Calculated properties

With HISS, we obtain for an In dangling bond (backed by two P and one O) with added OH near the interface of HfO2 on In-terminated InP(001) (1.0 Å into the InP from interface 2, the lower cation-terminated (001) face of InP against HfO2) (remark: one site in one model; the site was built around H, so may be tight; a lower structure may be missing; the passivant also bonds to other atoms; its depth differs with its charge; not checked against measurements) a passivation energy with atoms taken from or released to O₂ and H₂ molecules, EF at mid-gap of InP (negative exothermic) of -2.21 eV and a passivation energy using H₂O, liberating 1/2 H₂, negative when exothermic, with EF at gap centre of InP of 0.55 eV.